Crystal  Space group  Method  Theoretical direct gap E$_g$,dir [eV]  expt.
zinc oxide (ZnO)  No. 160  DD-PBE0  2.389  ZnO (wurtzite, P63mc): band gap = 3.37 eV
KLiCdS$_2$  No. 156  rSCAN  1.971  -